First-principles data

We ran HSE06 at r²SCAN's lattice on Al on Zr's site next to interstitial H in HfZrO4 (space group Pc) (polar orthorhombic phase, Hf and Zr in alternate (001) planes, charge -2, C1 symmetry) and found that its H-Hf bond distance at the defect in the 96-site cell with one k-point is 2.007 angstrom.
We ran r2SCAN on the complex formed by a missing oxygen atom and a hydrogen interstitial in hafnia (HfO$_{2}$) (space group Pca2$_{1}$) (charge +1, at a 3-fold site of O, C1 symmetry) (remark: the H fills the vacancy) and found that its minimum H-Hf bond distance at the defect site is 2.100 angstrom and its total spin moment m$_{spin}$ is 0 μB.